* HfO2 (polar orthorhombic Pca2₁) doped with Cd on 9.38% of the cation sublattice and charge-balanced by vacancies on 4.69% of O sites, relaxed lattice parameters and positions (zero stress), one Hf29Cd3O61 SQS, no configurational averaging: DFT-LDA (remark: not checked against measurements) bulk modulus (Voigt–Reuss–Hill average) 218 GPa, shear modulus (Voigt–Reuss–Hill average) 92 GPa
* Sc-substituted polar orthorhombic ZrO2 with Sc on 6.25% of cation sites, having compensating vacancies on 1.56% and uncompensated vacancies on 3.12% of its O sites, relaxed lattice parameters and positions (zero stress), one Zr30Sc2O61 SQS, no configurational averaging: hybrid DFT (HSE06) (remark: not checked against measurements) bulk modulus (Voigt–Reuss–Hill average) 200 GPa, shear modulus (Voigt–Reuss–Hill average) 97 GPa
* HfO2 (polar orthorhombic Pca2₁) doped with Eu on 6.25% of the cation sublattice and charge-balanced by vacancies on 1.56% of O sites, relaxed lattice parameters and positions (zero stress), one Hf30Eu2O63 SQS, no configurational averaging: r²SCAN+rVV10 (remark: not checked against measurements) bulk modulus (Voigt–Reuss–Hill average) 216 GPa, shear modulus (Voigt–Reuss–Hill average) 109 GPa
* HfO2 with the monoclinic P21/c structure, Ca acceptors on 6.25% of the cation sublattice, O-site vacancies (3.12%) providing charge compensation, relaxed lattice parameters and positions (zero stress), one Hf30Ca2O62 SQS, no configurational averaging: r²SCAN+rVV10 (remark: not checked against measurements) bulk modulus (Voigt–Reuss–Hill average) 204 GPa, shear modulus (Voigt–Reuss–Hill average) 94 GPa
* tellurium-doped HfO2 in the polar Pca2_1 phase, Te on 6.25% of cation sites, relaxed lattice parameters and positions (zero stress), one Hf30Te2O64 SQS, no configurational averaging: hybrid DFT (HSE06) (remark: not checked against measurements) bulk modulus (Voigt–Reuss–Hill average) 208 GPa, shear modulus (Voigt–Reuss–Hill average) 113 GPa
* polar orthorhombic (Pca21) ZrO2 with Gd on 6.25% of the cation sites, Ge on 3.12% of the cation sites and compensating vacancies on 1.56% of the O sites, stress-free, one quasi-random Zr29Gd2GeO63 cell: DFT-LDA (remark: not checked against measurements) bulk modulus (Voigt–Reuss–Hill average) 208 GPa, shear modulus (Voigt–Reuss–Hill average) 88 GPa
* ZrO2:Si (polar orthorhombic, Pca2_1) with Si on 3.12% of cation sites and 1.56% of O sites vacant, the vacancies uncompensated, relaxed lattice parameters and positions (zero stress), one Zr31SiO63 SQS, no configurational averaging: r²SCAN+rVV10 (remark: not checked against measurements) bulk modulus (Voigt–Reuss–Hill average) 197 GPa, shear modulus (Voigt–Reuss–Hill average) 99 GPa
* monoclinic P21/c ZrO2, σij = 0 for all components: r²SCAN+rVV10 (remark: not checked against measurements) bulk modulus (Voigt–Reuss–Hill average) 170 GPa, shear modulus (Voigt–Reuss–Hill average) 93 GPa
* La- and F-doped o-ZrO2 (Pca2₁), La on 6.25% of cation sites and F on 3.12% of anion sites, relaxed lattice parameters and positions (zero stress), one Zr30La2O62F2 SQS, no configurational averaging: r²SCAN+rVV10 (remark: not checked against measurements) bulk modulus (Voigt–Reuss–Hill average) 200 GPa, shear modulus (Voigt–Reuss–Hill average) 98 GPa
* polar orthorhombic (Pca21) ZrO2 with Si on 6.25% of the cation sites and Ce on 6.25% of the cation sites, stress-free, one quasi-random Zr28Si2Ce2O64 cell: r²SCAN+rVV10 (remark: not checked against measurements) bulk modulus (Voigt–Reuss–Hill average) 179 GPa, shear modulus (Voigt–Reuss–Hill average) 86 GPa
* polar orthorhombic (Pca21) Hf0.5Zr0.5O2 with Ge on 9.38% of the cation sites, stress-free, one quasi-random Zr15Hf14Ge3O64 cell: hybrid DFT (HSE06) (remark: not checked against measurements; the polar phase is strongly distorted; uncertain, as one strain is very soft) bulk modulus (Voigt–Reuss–Hill average) 150 GPa, shear modulus (Voigt–Reuss–Hill average) 67 GPa
* polar orthorhombic (Pca21) Hf0.5Zr0.5O2 with Ti on 9.38% of the cation sites, stress-free, one quasi-random Zr15Hf14Ti3O64 cell: DFT (PBEsol) (remark: not checked against measurements) bulk modulus (Voigt–Reuss–Hill average) 164 GPa, shear modulus (Voigt–Reuss–Hill average) 99 GPa
* P21/c-phase HfO2 with 6.25% of the cation sites taken by Ta and 3.12% of the anion sites taken by N, relaxed lattice parameters and positions (zero stress), one Hf30Ta2O62N2 SQS, no configurational averaging: r²SCAN+rVV10 (remark: not checked against measurements) bulk modulus (Voigt–Reuss–Hill average) 204 GPa, shear modulus (Voigt–Reuss–Hill average) 105 GPa
* polar orthorhombic (Pca21) Hf0.5Zr0.5O2 with Gd on 12.5% of the cation sites and compensating vacancies on 3.12% of the O sites, stress-free, one quasi-random Hf14Zr14Gd4O62 cell: r²SCAN+rVV10 (remark: not checked against measurements) bulk modulus (Voigt–Reuss–Hill average) 207 GPa, shear modulus (Voigt–Reuss–Hill average) 90 GPa
* tin-doped ZrO2 in the polar Pca2_1 phase, Sn on 3.12% of cation sites, relaxed lattice parameters and positions (zero stress), one Zr31SnO64 SQS, no configurational averaging: r²SCAN+rVV10 (remark: not checked against measurements) bulk modulus (Voigt–Reuss–Hill average) 204 GPa, shear modulus (Voigt–Reuss–Hill average) 108 GPa
* polar orthorhombic (Pca21) ZrO2 with Ni on 3.12% of the cation sites and compensating vacancies on 1.56% of the O sites, stress-free, one quasi-random Zr31NiO63 cell: r²SCAN+rVV10 (remark: not checked against measurements) bulk modulus (Voigt–Reuss–Hill average) 204 GPa, shear modulus (Voigt–Reuss–Hill average) 102 GPa
* polar orthorhombic (Pca21) Hf0.5Zr0.5O2 with Gd on 6.25% of the cation sites and F on 3.12% of the anion sites, stress-free, one quasi-random Hf15Zr15Gd2O62F2 cell: hybrid DFT (HSE06) (remark: not checked against measurements) bulk modulus (Voigt–Reuss–Hill average) 206 GPa, shear modulus (Voigt–Reuss–Hill average) 107 GPa
* Hf0.25Zr0.75O2 (polar orthorhombic Pca2₁) doped with Ca on 3.12% of the cation sublattice and charge-balanced by vacancies on 1.56% of O sites, relaxed lattice parameters and positions (zero stress), one Zr24Hf7CaO63 SQS, no configurational averaging: DFT-LDA (remark: not checked against measurements) bulk modulus (Voigt–Reuss–Hill average) 223 GPa, shear modulus (Voigt–Reuss–Hill average) 104 GPa
* polar orthorhombic (Pca21) HfO2 with Al on 6.25% of the cation sites, Y on 6.25% of the cation sites and compensating vacancies on 3.12% of the O sites, stress-free, one quasi-random Hf28Al2Y2O62 cell: DFT (PBEsol) (remark: not checked against measurements; the polar phase is strongly distorted; uncertain, as one strain is very soft) bulk modulus (Voigt–Reuss–Hill average) 126 GPa, shear modulus (Voigt–Reuss–Hill average) 39 GPa
* Hf0.5Zr0.5O2 (polar orthorhombic Pca2₁) doped with Cd on 6.25% of the cation sublattice and charge-balanced by vacancies on 3.12% of O sites, relaxed lattice parameters and positions (zero stress), one Hf15Zr15Cd2O62 SQS, no configurational averaging: hybrid DFT (HSE06) (remark: not checked against measurements) bulk modulus (Voigt–Reuss–Hill average) 204 GPa, shear modulus (Voigt–Reuss–Hill average) 99 GPa
* La- and F-doped o-Hf0.5Zr0.5O2 (Pca2₁), La on 6.25% of cation sites and F on 3.12% of anion sites, relaxed lattice parameters and positions (zero stress), one Hf15Zr15La2O62F2 SQS, no configurational averaging: DFT (r2SCAN) (remark: not checked against measurements) bulk modulus (Voigt–Reuss–Hill average) 198 GPa, shear modulus (Voigt–Reuss–Hill average) 100 GPa
* tetragonal (P42/nmc) HfO2 with N on 6.25% of the anion sites and compensating vacancies on 3.12% of the O sites, stress-free, Hf32O58N4 cell: r²SCAN+rVV10 (remark: not checked against measurements; the tetragonal cell is distorted, and is tetragonal only on average) bulk modulus (Voigt–Reuss–Hill average) 210 GPa, shear modulus (Voigt–Reuss–Hill average) 74 GPa
* Hf0.5Zr0.5O2 with the monoclinic P21/c structure, Sm acceptors on 18.8% of the cation sublattice, O-site vacancies (4.69%) providing charge compensation, relaxed lattice parameters and positions (zero stress), one Hf13Zr13Sm6O61 SQS, no configurational averaging: r²SCAN+rVV10 (remark: not checked against measurements) bulk modulus (Voigt–Reuss–Hill average) 180 GPa, shear modulus (Voigt–Reuss–Hill average) 81 GPa
* silicon-doped ZrO2 in the polar Pca2_1 phase, Si on 6.25% of cation sites, relaxed lattice parameters and positions (zero stress), one Zr30Si2O64 SQS, no configurational averaging: hybrid DFT (HSE06) (remark: not checked against measurements; the polar phase is strongly distorted; uncertain, as one strain is very soft) bulk modulus (Voigt–Reuss–Hill average) 158 GPa, shear modulus (Voigt–Reuss–Hill average) 47 GPa